DFT results

With DFT-LDA, we obtain for the (110) surface of AgSnSb [F-43m] (7.1 Å film) (remark: doubtful) a work function of 4.56 eV.
Calculations on orthorhombic Co2Ni2GeSi3 (110) [No. 42] (11.0 Å film) with DFT-LDA (remark: doubtful) yield a work function of 5.01 eV.
Calculations on a slab cut parallel to the (101) plane of Fe8N (about 8 Å thick, with Mn for the outermost Fe) with DFT (r2SCAN) yield a work function of 4.43 eV.
Calculations on a slab cut parallel to the (100) plane of TaWAu (about 8 Å thick, with Cu for the outermost Au) with HISS yield a work function of 4.03 eV.
Calculations on the (100) surface of SrMg2PtGa [I4mm] (6.6 Å film) with HISS+SOC yield a work function of 3.34 eV.
Calculations on hexagonal InGa4Bi (11-20) [No. 191] (4.7 Å film) with hybrid DFT (HSE06) (remark: doubtful) yield a work function of 4.33 eV.
With DFT (r2SCAN), we obtain for monoclinic Rh2Ga5 (001) [No. 15] (7.1 Å film) a work function of 4.40 eV.
With DFT (r2SCAN), we obtain for orthorhombic CoNi3Cu2 (100) [No. 31] (6.2 Å film) a work function of 4.46 eV.
With r²SCAN+D3(BJ), we obtain for tetragonal WVO4 (110) [No. 109] (9.4 Å film) a work function of 5.38 eV.
Calculations on tetragonal SrMg4 (001) [No. 87] (10.6 Å film) with DFT (PBEsol) yield a work function of 3.33 eV.
With vdW-DF-C09, we obtain for tetragonal VRh3Ga2 (110) [No. 123] (8.0 Å film) a work function of 4.64 eV.
Calculations on a freestanding sheet of rhombohedral Ta2CSb2 [No. 166] (1 layer) with MS-B86bl (remark: doubtful) yield a work function of 4.36 eV.